Calculated properties

At the DFT-PBEsol level, silicon as an impurity at the Σ = 11 (332) symmetrical tilt boundary about [1-10] in b.c.c. molybdenum (solute coverage 1.07 atoms/nm²) (remark: the same calculation in r2SCAN missed its lab check) shows a segregation energy from its most stable site in bulk Mo (negative if bound) (most stable site) of -0.51 eV.